At the HSE level, Mg on Si's site next to N on O's site in alpha-quartz SiO2 (P3221) (in its lowest form at each charge) (remark: the supercell may bias an open shell's anisotropy; not checked against measurements) shows a minimum principal component of the elastic dipole tensor for q = 0 (positive = expansive) of -23.8 eV, a middle principal value of the elastic dipole tensor Pij at q = 0 (positive = expands the crystal) of 0.8 eV and a maximum eigenvalue of the elastic dipole tensor Pij for q = 0 (positive = expansive) of 13.1 eV.

According to DD-r2SCAN, the point defect Hg_Ge in Ge (in its lowest form at each charge) has a minimum principal component of the elastic dipole tensor, charge state -1, Fermi level at the valence band maximum (positive for expansion) of -0.4 eV, a middle of the three eigenvalues of the elastic dipole P, charge state q = -1, Fermi level pinned at the VBM, P > 0 for expansion of 7.4 eV and an elastic dipole tensor, max. principal value (q = -1, EF at VBM, > 0 for expansion) of 7.4 eV.